Simulation summary

We ran r²SCAN+rVV10 on one HCl molecule in organosilicate glass (SiCOH) with one methyl group to three Si (modelled as Si30C10O55H30) (at one cell's bottleneck, centred 1.02 Å from the nearest atom of the undisturbed glass, closest contact H to O 1.89 Å) (remark: the glass is a bond-switching model) and found that its length of the hop over the barrier is 4.8 Å, its largest net move of an atom of the glass in the hop over the barrier is 2.5 Å, its barrier of that single hop from its shallower side (at coarser settings) is 0.17 eV and its barrier of that single hop from its deeper side (at coarser settings) is 0.76 eV.

We ran r²SCAN ΔSCF on r²SCAN+rVV10 geometries on a surface O atom (bonded to 2 Si; 2.8 Å below the adsorbate-free surface's top heavy atom) beside reacted ClF3 (split into ClF (with no bond to the surface), CH3F (with CH3 from the slab, with no bond to the surface) and F (on Si)) on CH₃-terminated amorphous SiO₂ (4.1 Si-CH₃ nm⁻²) (θ = 0.69 nm⁻²) (remark: its lab check passed, but had no case like this; one small patch, and a learned potential made the glass; other products may be lower) and found that its core-level O 1s binding energy (from the vacuum level of the adsorbate-free surface, calibrated to one measured line) is 537.41 eV, its core-level O 1s binding-energy shift (relative to the substrate's own line) is 0.07 eV, its initial-state part of the O 1s shift (relative to the substrate's own line) is -0.09 eV and its final-state (screening) part of the O 1s shift (relative to the substrate's own line) is 0.16 eV.

When a Si dangling bond (backed by three Si, a centre of the Pb family) with added OH near the interface of Si₄O₅N₂ on (001) silicon (distance from interface 1 into the Si: 0.9 Å) is calculated with r²SCAN (remark: one site in one model; this method missed its lab check), the O-H bond length (charge state 0) is 0.966 Å, the harmonic O-H stretch wavenumber (charge state 0) is 3679 cm-1, the anharmonic O-H stretch wavenumber (charge state 0) is 3474 cm-1, the harmonic O-D stretch wavenumber (charge state 0) is 2678 cm-1 and the anharmonic O-D stretch wavenumber (charge state 0) is 2569 cm-1.

We ran r²SCAN+rVV10 on single Bi atom on suspended h-BN monolayer with a tetravacancy centred on one N whose 6 edge atoms are each terminated by one H (at its final position after adsorption) (remark: this method missed its lab check) and found that its distance from the sheet's mid-plane is 3.30 Å.

We ran r²SCAN+rVV10 on Ir_2 cluster on monolayer MoS₂ (remark: this method missed its lab check; reactions weren't searched for, so a lower one may exist) and found that its energy of a form that breaks surface bonds, relative to the lowest intact form is -1.25 eV.

When Zr₂Sb (I4/mmm) is calculated with r²SCAN, the lattice constant a is 4.133 Å and the lattice constant c is 15.940 Å.

When gaseous Ru(PF3)4 (name: tetrakis(trifluorophosphine)ruthenium) is calculated with B2GP-PLYP-D3(BJ)//ωB97X-D3(BJ), the electronic energy of the triplet relative to the singlet is 0.58 eV.

When a S dopant on an O site paired with an O interstitial in monoclinic hafnium oxide (P2₁/c) (charge -2, on the O site with 3 Hf at 2.04 to 2.14 Å, atom: O with 3 Hf at 2.10 to 2.18 Å, 4 O at 2.35 to 2.62 Å and 1 S at 2.70 Å, part of the defect) is calculated with PBEsol ΔSCF on r²SCAN geometries (remark: such values missed their lab check), the core-level O 1s binding-energy shift (relative to the mean over O's sites in the perfect crystal) is -1.38 eV.

We ran LAK on r²SCAN geometries on a Zn atom (neighbours O at 1.90, 1.94 and 1.99 Å; nearest metal Zn at 2.91 Å; 1.95 Å from the defect) at an O vacancy holding one H (charge 0; as H on metal; the missing O was bonded to 2 In, 1 Ga and 1 Zn; nearest metals In at 1.7 Å, Zn at 1.9 Å, Ga at 2.5 Å, In at 2.7 Å and Zn at 3.9 Å) in amorphous In-Ga-Zn oxide (In:Ga:Zn = 1:2:1) (remark: not checked against measurements; a learned potential made the glass; the isotropic part lacks core polarization; this form is never the stable one in HSE06) and found that its isotropic ⁶⁷Zn hyperfine coupling is 182 MHz, its principal ⁶⁷Zn hyperfine value (smallest in size) is 171 MHz, its principal ⁶⁷Zn hyperfine value (middle in size) is 174 MHz and its principal ⁶⁷Zn hyperfine value (largest in size) is 201 MHz.

We ran ωB97M-V without VV10//ωB97X-D3(BJ) on gaseous SiMeCl (name: chloro(methyl)silicon) (remark: not checked against measurements) and found that its mean static electronic polarizability is 8.86 Å³.

We ran ωB97M-V//PBE0-D3(BJ) on the gas-phase reaction Ni(dmamp)2 → Ni(dmamp) + dmamp (dmamp: 1-dimethylamino-2-methyl-2-propoxo) (remark: not checked against measurements; a ground state's spin is unsure) and found that its bond dissociation enthalpy at 298 K is 442.2 kJ/mol, its Gibbs energy of reaction at 298 K and 1 bar is 367 kJ/mol, its Gibbs energy of reaction at 500 K and 1 bar is 314 kJ/mol and its Gibbs energy of reaction at 700 K and 1 bar is 262 kJ/mol.

We ran HSE06 on interstitial Hf in diamond cubic Si (Fd-3m) (charge +2, spin 1, about C3v symmetry, nucleus: Si with 4 Si at 2.35 to 2.52 Å and 1 Hf at 2.78 Å, 2.78 Å from the atom with the most spin, mean of 3 alike) (remark: the ground state is unsure; the isotropic part lacks core polarization) and found that its principal ²⁹Si hyperfine value (smallest in size) is -0.80 MHz, its principal ²⁹Si hyperfine value (middle in size) is 5.69 MHz and its principal ²⁹Si hyperfine value (largest in size) is 6.41 MHz.

When the reaction O2* → 2 O* on Ir(111) precovered with 1.9 (EtCp) per nm² (1.61 nm² cell) is calculated with rev-vdW-DF2 (remark: this method missed its lab check on clean surfaces' barriers), the activation barrier from the adsorbed reactant is 0.10 eV and the reverse activation barrier from the separately adsorbed products is 2.42 eV.

We ran r²SCAN ΔSCF on r²SCAN+rVV10 geometries on a surface Ta atom (bonded to 10 Ta, and to O of the adsorbate; level with the adsorbate-free surface's top heavy atom; one of 3 alike) beside the adsorbed product of the step Ru(dmbd)(CO)3 → Ru(dmbd)(CO)2* + CO* (dmbd = 2,3-dimethylbutadiene) on pristine tantalum (110) substrate (θ = 0.81 nm⁻²) (remark: its lab check passed, but had no case like this; the product may have lower forms) and found that its core-level Ta 4f7/2 binding energy (from the Fermi level, calibrated to one measured line) is 22.18 eV, its core-level Ta 4f7/2 binding-energy shift (relative to the substrate's own line) is 0.61 eV, its initial-state part of the Ta 4f7/2 shift (relative to the substrate's own line) is 0.72 eV and its final-state (screening) part of the Ta 4f7/2 shift (relative to the substrate's own line) is -0.11 eV.

When Cl at the Σ11 (332)[11̄0] symmetric tilt grain boundary in bcc Mo (Γ = 1/0.93 atoms/nm²) is calculated with RPBE (remark: only its sign in r2SCAN was checked against measurements), the Rice-Wang change in the work of separation per solute atom (negative if embrittling) (solute at its most stable site on either fracture surface) is -4.75 eV.

When a vacancy paired with a H interstitial defect in carbon (Fd3̄m) (charge -2, spin 1/2, about Cs symmetry, nucleus: C with 4 C at 1.48 to 1.55 Å, 1.48 Å from the atom with the most spin, mean of 2 alike, the lower in isotropic coupling's size of 2 such) is calculated with r²SCAN on HSE06 geometries (remark: in a test radical the isotropic part was over 25% off the all-electron value), the isotropic ¹³C hyperfine coupling a is -14.7 MHz and the axial ¹³C hyperfine coupling b (A∥ = a + 2b) is 0.94 MHz.